{"compound": "marcasite iron ditelluride(001)", "system": "film thickness 3.9 Å", "method": "PBE", "remark": "doubtful", "work function [eV]": 4.6}
{"compound": "Hf2Ta3Nb3C8", "space_group": "P1", "system": "neutral C vacancy (site 5 of 8), 32-atom cell, from the pure elements", "method": "PBE", "defect formation energy [eV]": 0.9}
{"compound": "C15b MgCu4Sn", "method": "PBEsol", "density of states within about 0.4 eV of the Fermi level [states/eV per atom]": 0.193}
{"compound": "BaPtSi", "space_group": "P2_13, cubic", "method": "PBE", "density of states within about 0.4 eV of the Fermi level [states/eV per atom]": 0.282}
{"compound": "alpha-cristobalite silicon dioxide", "space_group": "P4_32_12, tetragonal", "system": "antimony substitutional on silicon (SbSi), site fraction 1/8", "method": "PBEsol", "lattice constant a [Å]": 5.062, "lattice constant c [Å]": 7.369, "mean distance from the doped site to its 4 nearest neighbours [Å]": 1.976}
{"compound": "HfPI", "space_group": "P3m1", "method": "PBE+D3(BJ)", "lattice constant a [Å]": 3.806, "lattice constant c [Å]": 6.253, "density [g/cm³]": 7.121, "mean distance to the nearest neighbour [Å]": 2.678, "mean distance from Hf to its 3 nearest neighbours [Å]": 2.514}
{"compound": "tetragonal yttrium oxyfluoride(100)", "system": "film thickness 9.5 Å", "method": "revTPSS", "ionization potential [eV]": 4.8}
{"compound": "LaRu3GeSi", "space_group": "P-6c2", "method": "PBE", "remark": "doubtful: it includes the strain energy of another functional's geometry", "energy of formation [eV per atom]": -0.5}